Computed values

Formula  Symmetry  Case  Theory  Remark  Result
SnGe3  P3m1  -3% uniaxial strain along [11-20], other dimensions held  r2SCAN+D3(BJ)  -  density of states within about 0.2 eV of the Fermi level 0.056 states/eV per atom
delafossite PdCoO2  R-3m  +1.5% uniaxial strain along [0001], other dimensions held  LDA (VWN)  -  density of states within about 0.2 eV of the Fermi level 0.220 states/eV per atom; mean Fermi velocity 4.069 10⁵ m/s
CNbSe2Ta  C2/m  -  r2SCAN+D3(BJ)  -  density of states within about 0.2 eV of the Fermi level 0.179 states/eV per atom
PbPd5  R32  -  OFR2  -  density of states within about 0.2 eV of the Fermi level 0.704 states/eV per atom
PRuY  P-62m  -  WC  -  density of states within about 0.2 eV of the Fermi level 0.302 states/eV per atom
C2Hf3In2Zr  P3m1  -  SCAN  -  density of states within about 0.2 eV of the Fermi level 0.243 states/eV per atom
InO4Zn3  I-42m  -  SG4  -  density of states within about 0.2 eV of the Fermi level 0.137 states/eV per atom
CuNiSn4  P4/mmm  sheared by +2.4% between the [110] and [001] axes  HSE12s  -  density of states within about 0.2 eV of the Fermi level 0.345 states/eV per atom; energy relative to the unstrained cell 1.030 meV/atom; shear stress 0.547 GPa
La2Ni2Zn  Immm  -  DFT-r2SCAN  -  density of states within about 0.2 eV of the Fermi level 0.765 states/eV per atom; Drude plasma energy (mean over directions) 3.412 eV; resistivity times mean free path, ρλ (mean over directions) 15.88 10⁻¹⁶ Ω m²
AgCaMgY  F-43m  under uniaxial strain of +1.2% in the [110] direction  DFT-PBEsol  -  density of states within about 0.2 eV of the Fermi level 0.743 states/eV per atom; mean Fermi velocity 3.977 10⁵ m/s; energy relative to the unstrained cell 0.687 meV/atom; uniaxial stress, positive in tension 0.687 GPa
Ba2HgAuAs2  P-6m2  -  OFR2  -  density of states within about 0.2 eV of the Fermi level 0.682 states/eV per atom
AgAuSc  I4mm  under uniaxial strain of -1% in the [110] direction  WC  -  density of states within about 0.2 eV of the Fermi level 0.375 states/eV per atom; mean Fermi velocity 5.403 10⁵ m/s
Cd4SnTe5  I4/mmm  -  LDA (VWN)  -  density of states within about 0.2 eV of the Fermi level 0.349 states/eV per atom
SnFe3Ge2  P6/mmm  -  r2SCAN+SOC  -  density of states within about 0.2 eV of the Fermi level 0.536 states/eV per atom; largest spin moment on one atom 2.371 μB; largest orbital moment on one atom, in size 0.055 μB
SrAuIn2Ge  I4mm  -  DFT-HSE06  -  density of states within about 0.2 eV of the Fermi level 0.216 states/eV per atom
IrPt  P4/mmm  -  r2SCAN+SOC  -  density of states within about 0.2 eV of the Fermi level 1.279 states/eV per atom
Pb2SSe2Te  P3m1  -  DFT-HSE06  -  density of states within about 0.2 eV of the Fermi level 0.124 states/eV per atom
Ta2CN  P-3m1  -  DFT (LDA)  -  density of states within about 0.2 eV of the Fermi level 0.457 states/eV per atom
Hf2Pd  I4/mcm  -  DFT-HSE06  -  density of states within about 0.2 eV of the Fermi level 0.630 states/eV per atom
Bi2PdPt2  R-3m  -  DFT-HSE06  -  density of states within about 0.2 eV of the Fermi level 0.335 states/eV per atom
CMo2N2Zr  P3m1  constrained to the Hf2ZrCN2 lattice  OFR2  -  density of states within about 0.2 eV of the Fermi level 0.644 states/eV per atom
MoRu2W  Pmmm  -  WC  -  density of states within about 0.2 eV of the Fermi level 1.050 states/eV per atom; mean Fermi velocity 4.822 10⁵ m/s
ZrVNbN3  P3m1  -  vdW-DF3-opt1  -  density of states within about 0.2 eV of the Fermi level 0.600 states/eV per atom
CTiZr  P-62m  -  DFT-HSE06  -  density of states within about 0.2 eV of the Fermi level 0.356 states/eV per atom
Mo2N  R-3m  at 8 GPa  r2SCAN+SOC  -  density of states within about 0.2 eV of the Fermi level 0.524 states/eV per atom; mean Fermi velocity 4.155 10⁵ m/s
CsF6HgLi  P3m1  -  r2SCAN+rVV10  doubtful: the average over energy may be far from the value at the Fermi level itself, and can even change the other way  density of states within about 0.2 eV of the Fermi level 0.867 states/eV per atom
CdInRh2  P4/mmm  -  optB88-vdW  -  density of states within about 0.2 eV of the Fermi level 0.378 states/eV per atom; mean Fermi velocity 5.414 10⁵ m/s
MoHfFeAl  P4mm  -  DFT-HSE06  -  density of states within about 0.2 eV of the Fermi level 0.473 states/eV per atom; spin polarisation near the Fermi level -34.12 %; largest spin moment on one atom 2.715 μB
CNNbV  P4/nmm  -  vdW-DF-C09  -  density of states within about 0.2 eV of the Fermi level 0.546 states/eV per atom
HfScZr3  Cm  -  r2SCAN+rVV10+SOC  -  density of states within about 0.2 eV of the Fermi level 1.402 states/eV per atom
NbS3TaTe  P3m1  constrained to the NbVS3Te lattice  r2SCAN+D3(BJ)  -  density of states within about 0.2 eV of the Fermi level 0.896 states/eV per atom
B31 NiSi  -  biaxially strained by +1% in the (100) plane  MS-PBEl  doubtful  density of states within about 0.2 eV of the Fermi level 0.232 states/eV per atom